With SevenNet-0+D3(BJ) (machine-learned potential), we obtain for AgGaSeS in Pmm2 (3 + 3 superlattice) an arithmetic mean of the Voigt and Reuss shear moduli of 13.84 GPa, a Young's modulus (Voigt–Reuss–Hill average) of 38.54 GPa, a Hill-averaged Poisson ratio of 0.392, a longitudinal acoustic velocity (polycrystalline average) of 3.853 km s⁻¹, a S-wave velocity of the polycrystalline material of 1.622 km s⁻¹ and a Debye temperature (elastic) of 192.7 K. Calculations on Heusler NbCo2Al in Fm-3m with WC yield a volume of 13 Å³/atom. With DFT-PBEsol, we obtain for A-type Lu2O3 in P-3m1 a density ρ of 10.51 g cm⁻³, a mean nearest-neighbor separation of 2.215 Å, an a-axis length of 3.563 Å, a c-axis length of 5.718 Å and a mean interatomic distance between lutetium and its 7 nearest neighbouring atoms of 2.315 Å. In the lab, Lu2O3 (cubic, Ia-3) shows a density of 9.41 g/cm³ (298 K). With DFT (LDA), we obtain for SnHg2GeP4 in I-4 (remark: doubtful: it includes the strain energy of another functional's geometry) a formation energy of 0.0 eV per atom.